DFT results

r²SCAN+D3(BJ) gives a P-on-S substitution in 2H-tantalum disulphide (1 out of 16) a unit-cell parameter a of 3.327 Å, a c of 11.94 Å, an average nearest-neighbor distance at the 3-coordinate dopant site of 2.453 Å and a per-atom volume change ΔV/V_0 of -0.846 %.

DFT (r2SCAN) predicts that a Co-on-Pt substitution (site 5 of 6) in Pd4Pt6Si5 [C2] (1 out of 12) has a unit-cell parameter a of 5.591 Å, a unit cell dimension b of 29.15 Å, a c of 3.952 Å, an average nearest-neighbor distance at the 4-coordinate dopant site of 2.341 Å and a per-atom volume change ΔV/V_0 of -1.283 %.

r²SCAN+rVV10 gives an As-on-Sn substitution (6-fold site) in tritin octafluoride [P2_1/c] (1 out of 12) a unit-cell parameter a of 5.032 Å, a unit cell dimension b of 5.257 Å, a c of 13.30 Å, an average nearest-neighbor distance at the 6-coordinate dopant site of 2.131 Å and a per-atom volume change ΔV/V_0 of 0.065 %.

DFT (r2SCAN) predicts that a Bi-on-Ca substitution in CaMgO8Sc4 [R3m] (1 out of 4) has a unit-cell parameter a of 6.276 Å, a c of 15.64 Å, an average nearest-neighbor distance at the 6-coordinate dopant site of 2.317 Å and a per-atom volume change ΔV/V_0 of 1.054 %.